Simulation summary

Re_4 on the (101) surface of α-cristobalite SiO2 bearing 4.9 F atoms per nm², unreacted with the surface by r2SCAN+rVV10 (remark: this method missed its lab check; rests on an intact structure that is metastable against reacting with the surface) => energy of the heaped or upright form less the flat-lying form -0.09 eV